We ran PBEsol on tetragonal (P42/nmc) ZrO2 with Mo on 6.25% of the cation sites and compensating vacancies on 3.12% of the cation sites (stress-free, one quasi-random Zr29Mo2O64 cell) (remark: the same calculation in r2SCAN+rVV10 missed its lab check) and found that its relative energy (polar Pca2_1 phase = 0) is -0.1 meV per formula unit.
When wurtzite AlN with Gd on 25% of the cation sites (stress-free, one quasi-random Al36Gd12N48 cell, uniform polarization reversal through the layered hexagonal structure) is calculated with PBEsol (remark: the same calculation in r2SCAN+rVV10 missed its lab check; real films switch at far lower fields), the forward-switching intrinsic Ec, from the steepest gradient of the energy–polarization path is 25.8 MV/cm and the intrinsic switching field from the maximum slope of the energy path, backward is 23.7 MV/cm.
We ran TASK on r2SCAN geometries on Si3Ge (P-4m2) with Te on 6.25% of the Ge sites (7.5×10²⁰ cm⁻³) (ordered alloy, periodic array of neutral dopants, at the undoped r2SCAN lattice, no spin-orbit coupling) (remark: the same calculation in HSE06 missed its lab check) and found that its theoretical energy gap change due to doping, between the band edges of host character is -0.295 eV.
We ran PBEsol on Al_i in nickel disilicide (space group Fm-3m) (remark: not checked against measurements; the real crystal may never be dilute in its defects) and found that its formation energy relative to the most stable Al site in the extreme Ni-rich limit, where a native defect has zero formation energy is 4.16 eV, its formation energy relative to the most stable Al site in the extreme Si-rich limit, where a native defect has zero formation energy is 3.45 eV and its E_f − E_f,min for Al sites at mid-range chemical potentials is 3.81 eV.
We ran r2SCAN on an H atom (of a hydroxyl; nearest O at 1.020 and 1.59 Å; its O has Ga at 1.87 Å (which has 3 O), Zn at 2.03 Å (4 O), Zn at 2.15 Å (4 O)) at an O vacancy holding two H (charge +2; as one H on metal and a hydroxyl; the missing O was bonded to 2 Ga and 1 Zn; nearest metals Ga at 1.8 Å, Ga at 1.9 Å, Zn at 2.3 Å, Zn at 2.7 Å and Zn at 3.6 Å) in non-crystalline Ga-Zn oxide of metal composition Ga:Zn = 1:2 (remark: such values missed their lab check, which had only other elements; a learned potential made the glass) and found that its ²H quadrupole coupling constant C_Q is 0.152 MHz and its EFG asymmetry parameter η is 0.09.
When the reaction [C2H2N3]H* + Hf(NMe2)4 → [C2H2N3]Hf(NMe2)3* + HNMe2 (Hf(NMe2)4 = tetrakis(dimethylamido)hafnium) at a full inhibitor layer of 1,2,4-triazole (bound by triazole → C2H3N3*; 3.8 per nm²), less one molecule per cell, on clean Ru(0001) (1.57 nm² cell) is calculated with rev-vdW-DF2//r2SCAN+rVV10 (remark: not checked against measurements; the top may be a constrained point on the way into the layer), the TS energy relative to separated reactants is -0.60 eV.
We ran rev-vdW-DF2//r2SCAN+rVV10 on the reaction GeCl4(g) → GeCl3* + Cl* (dissociative adsorption) at two top atoms that surface each other across a trough (bare Si and bare Si) on H-terminated Si(110) except at the reaction site (1.25 nm² cell) (remark: r2SCAN+rVV10 missed its lab check on barriers) and found that its activation barrier relative to the adsorbed state is -0.09 eV, its transition state energy with respect to the isolated reactants is -0.47 eV, its reverse barrier is 2.52 eV and its maximum uphill energy along the reaction pathway, from any state to any later one is 0.00 eV.
We ran rev-vdW-DF2 on CoO(CH2CHCH2) adsorbed on the Co(0001) surface and found that its q_ads (Bader) is -1.01 e, its adsorption-induced work function shift Δφ for a surface area of 0.85 nm² per adsorbate is -0.93 eV and its maximum harmonic vibrational wavenumber of the adsorbate is 3077 1/cm.
When Ti_Hf in ordered Hf0.5Zr0.5O2 (space group Pc) (polar orthorhombic phase, Hf and Zr in alternate (001) planes, charge 0, atom: O with 1 Ti at 1.87 Å, 1 Hf at 2.21 Å and 1 Zr at 2.26 Å, 1.9 Å from the defect) is calculated with PBEsol ΔSCF on r2SCAN geometries (remark: such values missed their lab check), the O 1s core-level shift relative to the same site in the perfect crystal is 0.03 eV and the ΔEB(O 1s) relative to the perfect-crystal O site average is -0.20 eV.
When Rb2Au3Tl (space group Pmma) (r2SCAN structure, axes a < b < c) is calculated with LAK + Boltzmann transport with a constant mean free path (remark: not checked against measurements), the orbital MR (B ⊥ I, Bλ = 100 T nm, three-axis average) is 4.5 %, the orbital MR (B ⊥ I, Bλ = 1000 T nm, three-axis average) is 180 %, the longitudinal orbital MR ratio [ρ(B) − ρ(0)]/ρ(0) at Bℓ = 100 T nm, three-axis mean is 1.6 % and the longitudinal orbital MR ratio [ρ(B) − ρ(0)]/ρ(0) at Bℓ = 1000 T nm, three-axis mean is 20 %.
When SiHMe3 adsorbed on a free monolayer of MoS2, with one top S in 16 missing (coverage 0.72 per nm², intact) is calculated with ωB97M-V//r2SCAN+rVV10 (remark: not checked against measurements), the adsorption energy (negative if bound) is -0.50 eV.
We ran r2SCAN on an O atom (bonded to 2 In and 1 Zn; 3.34 Å from the defect) at an O vacancy (charge 0; the missing O was bonded to 2 In and 2 Zn; nearest metals In at 1.4 Å, Zn at 1.8 Å, In at 2.4 Å, Zn at 2.8 Å and In at 3.8 Å) in InGaZnO4 (amorphous) (remark: such values missed their lab check; a learned potential made the glass) and found that its ¹⁷O quadrupolar coupling constant C_Q is -2.28 MHz and its EFG asymmetry parameter η is 0.42.
We ran r2SCAN+rVV10 on a rearranged hydroxyl-terminated (OH) hexagonal La2O3(0001) slab in which F atoms replace 10.0 OH groups per nm² (1.20 nm² cell) (remark: a rebuilt layer, which a real surface needn't reach) and found that its total number of ruptured back bonds in the cell is 1.
When the gas-phase reaction Sn(OH)3 → Sn(OH)2 + OH is calculated with a collision-limit estimate on ωB97M(2)//PBE0-D3(BJ) (remark: not checked against measurements), the upper-limit estimate of log10(k∞ / s⁻¹) at T = 200 °C is -2.8, the upper-limit estimate of log10(k∞ / s⁻¹) at T = 300 °C is 0.6 and the upper-limit estimate of log10(k∞ / s⁻¹) at T = 400 °C is 2.9.
When interstitial As in trigonal Te (space group P3121) (with the pure elements as reservoirs) is calculated with HSE06 (remark: an unsure finite-size correction; a lower state may be missing; not checked against measurements), the defect formation energy with EF halfway between the VBM and CBM is 2.13 eV, the energetically most favorable charge state, Fermi level halfway between VBM and CBM is 1 e, the formation energy E_f of the defect with charge +3 for a Fermi level at the top of the valence band is 1.67 eV, the formation energy E_f of the defect with charge +1 for a Fermi level at the top of the valence band is 1.77 eV, the formation energy E_f of the defect with charge 0 for a Fermi level at the top of the valence band is 2.14 eV and the formation energy E_f of the defect with charge -1 for a Fermi level at the top of the valence band is 2.56 eV.
We ran transition-state theory on r2SCAN+rVV10 (no better than guessing on published processes) on the initial uptake of tricarbonyl(trimethylenemethane)ruthenium after the inhibitor butylphosphonic acid (100 Pa; a layer with a one-molecule gap in each cell wherever it stays) on Si(100)-(2×1):H with one H per dimer atom versus amorphous SiO2 with 4.1 OH nm⁻² (precursor at 10 Pa) (remark: this method missed its lab check on sticking probabilities; first steps on ideal surfaces, not a film's selectivity; one patch of a glass that a learned potential made; the reference surface relaxed to a lower form; the slab has a lower form; this approach missed its lab check on selectivity; uptake on H-terminated Si is rough; uptake on SiO2 may be too high) and found that its log10 of the uptake rate on hydrogen-terminated silicon relative to SiO2 at 150 °C is 0.8, its log10 of the uptake rate on hydrogen-terminated silicon relative to SiO2 at 250 °C is 1.1 and its log10 of the uptake rate on hydrogen-terminated silicon relative to SiO2 at 350 °C is 0.9.
We ran r2SCAN+rVV10 on a free-standing (110) film of 8 cation layers cut from cubic (Fm-3m) HfO2 (with 3 H2O taken up on each face per 36 Å² cell) (remark: not checked against measurements; the film left that phase as it relaxed, and what it became depends on the search) and found that its excess stress per surface in the direction of the 5.04 Å cell edge (positive values tensile) is -1.93 N/m, its half the slab's total excess 2D stress perpendicular to the 5.04 Å lattice vector (tensile positive) is -5.33 N/m and its magnitude of the excess shear stress per face along the 5.04 Å cell edge is 0.10 N/m.
When the gas-phase reaction B(allyl)Me2 → BMe2 + allyl is calculated with PBE0-D3(BJ), the shortest B-C distance to the leaving group in the reactant geometry is 1.579 angstrom, the longest boron-carbon distance to the departing ligand in the reactant is 3.669 angstrom, the total Mayer-Wiberg bond order to the leaving ligand is 1.01, the relaxed stretching force constant of the bond being broken is 340 N/m, the Bader charge of the leaving ligand in the reactant is -0.67 e and the De to unrelaxed fragments is 446 kJ mol⁻¹.
We ran optB88-vdW//r2SCAN+rVV10 on trimethylaluminium adsorbed on a full inhibitor layer of acetic acid (bound by AcOH + OH* → C2H3O2* + H2O; 5.4 per nm²), less one molecule per cell, on amorphous Al2O3 surface bearing 7.2 OH groups per nm² (1.11 nm² cell) (remark: not checked against measurements; one patch of a glass that a learned potential made; the reference layer relaxed to a lower form; the slab has a lower form) and found that its molecular E_ads, negative for exothermic adsorption is -1.51 eV.
We ran rev-vdW-DF2 on the band of the wag of SiH2 bonded to two Si (mixed with the twist of SiH2 bonded to two Si; one mode per cell) at the reacting site after the step Si2H6(g) → Si2H5* + H* (at the two atoms of one dimer (bare Si and bare Si)) on clean Si0.25Ge0.75(001)-2×1 (2.5 nm² cell) (remark: not checked against measurements; the product may have lower forms) and found that its IR band intensity per simulation cell (electric field along the surface normal) is 3.4 km/mol.
When D019 Al3Y(0001) with a flat, clean surface (137 Å² surface cell) is calculated with r2SCAN + Boltzmann transport (remark: this method missed its lab check on pure metals), the drift-momentum loss fraction 1 − p on electron scattering (specular = 0) is 0.336, the excess resistivity × film thickness per surface, thick-film limit is 20.14 μΩ cm nm, the diffuse fraction (1 − p) for the unrelaxed atomic positions, 0 for mirror-like reflection is 0.325 and the dρ/d(1/t) per surface in the thick-film limit for specularity parameter p = 0 is 59.98 μΩ cm nm.
We ran HSE06 + a hydrogenic model with r2SCAN's band mass on Ga_Ge in alpha-germanium (remark: an unsure finite-size correction; spin-orbit coupling matters here, and is left out; this method missed its lab check) and found that its (0/-1) defect level above the top of the valence band is 0.01 eV and its (0/-1) defect level below the bottom of the conduction band is 0.75 eV. As measured, Ge (Fd-3m) has a defect level above the valence band of 11 meV (for Ga, acceptor, approximate). As measured, Ge (diamond, Fd-3m) has a defect level above the valence band of 0.011 eV (for Ga, acceptor).
When Be-doped wurtzite ZnO with Be on 8.33% of cation sites ((0001) film at 0% biaxial strain, one quasi-random Zn44Be4O48 cell) is calculated with PBEsol (remark: not checked against measurements), the longitudinal sound velocity v33^D is 6.56 km/s.
When the reaction Rh(EtCp)(CO)2* + H* → Rh(CO)2* + EtCpH* on Rh(111) (EtCpH: 1-ethylcyclopentadiene) is calculated with harmonic transition-state theory on rev-vdW-DF2 (remark: this method missed its lab check on barriers; the path may rise further; only an estimate, as no saddle converged), the 200 °C forward rate constant per site at unit coverages, log10(k/s⁻¹) is 1.3, the 300 °C forward rate constant per site at unit coverages, log10(k/s⁻¹) is 3.4, the 400 °C forward rate constant per site at unit coverages, log10(k/s⁻¹) is 4.9 and the log10 of the reverse rate constant in s⁻¹ at 300 °C, per site at unit coverages is 3.6.
We ran PBE0-D3(BJ)//ωB97X-D3(BJ) on the gas-phase dissociative ionization e⁻ + Ir(thd)(CO)2 → Ir(CO)2⁺ + thd + 2 e⁻ (thd: 2,2,6,6-tetramethyl-3,5-heptanedionato) (remark: not checked against measurements; a ground state's spin is unsure) and found that its thermodynamic threshold (T = 0 K) is 13.10 eV.
We ran RPBE on rescaled r2SCAN geometries on the Al-F complex formed by replacing two Cu atoms with one Al and one F in copper (space group Fm-3m) (108-site supercell) (remark: the same calculation in r2SCAN missed its lab check on indium's pairs in Cu and Ag) and found that its binding energy of the lowest-energy configuration found (positive = attractive) is 0.490 eV.
We ran dielectric-dependent range-separated hybrid r2SCAN on an interstitial of Si within the atomic layer of free-standing single-layer MoSi2N4 (remark: the same atoms are lower as another defect; such values missed their lab check) and found that its (+1/0) defect level above the top of the valence band is 0.88 eV, its (+1/0) defect level below the bottom of the conduction band is 1.97 eV, its absolute (+1/0) transition level (vacuum level = 0) is -5.14 eV, its (0/-1) defect level above the top of the valence band is 2.73 eV, its (0/-1) defect level below the bottom of the conduction band is 0.12 eV and its absolute (0/-1) transition level (vacuum level = 0) is -3.30 eV.
We ran optB88-vdW//r2SCAN+rVV10 on an inhibitor layer of thiophene (bound by thiophene → C4H4S*) on clean Mo(110) (1.54 nm² cell) (remark: r2SCAN+rVV10 missed its lab check on layers' densities and losses) and found that its incremental reaction energy per molecule from 0 to 0.7 molecules per nm² is -3.99 eV, its incremental reaction energy per molecule from 0.7 to 1.3 molecules per nm² is -3.94 eV and its incremental reaction energy per molecule from 1.3 to 2 molecules per nm² is -3.85 eV.
We ran PBE0-D3(BJ)//ωB97X-D3(BJ) on gaseous RuClBr3⁺ (doublet, cation of: tribromochlororuthenium) and found that its Eel(quartet) − Eel(doublet) is 0.21 eV.
We ran CCSD(T)//PBE0-D3(BJ) on the gas-phase reaction Zr(NMe2)(OMe)3 → ZrH(OMe)3 + MeN=CH2 (remark: not checked against measurements; the saddle lies below the separated products) and found that its Δ‡H at 298 K (one step) is 169.6 kJ mol⁻¹.
When F_i in wurtzite cadmium(II) selenide (space group P6_3mc) is calculated with HSE06 (remark: a lower state may be missing; spin-orbit coupling matters here, and is left out; this method missed its lab check), the (+1/-1) defect level above the top of the valence band is 0.30 eV and the (+1/-1) defect level below the bottom of the conduction band is 1.29 eV.
We ran HSE06 on N_i in β-trisilicon tetranitride (space group P6_3/m) (net spin 0 μB at charge +1 and 1 μB at charge 0) (remark: such values missed their lab check) and found that its structural relaxation energy of the q = +1 state from the atomic positions of the q = 0 state is 1.01 eV, its Huang–Rhys factor in charge state +1, starting from the geometry of charge state 0 is 13, its effective phonon energy at charge +1, +1/0 configuration coordinate is 72 meV, its structural relaxation energy of the q = 0 state from the atomic positions of the q = +1 state is 1.12 eV, its Huang–Rhys factor in charge state 0, starting from the geometry of charge state +1 is 13 and its effective phonon energy at charge 0, +1/0 configuration coordinate is 77 meV.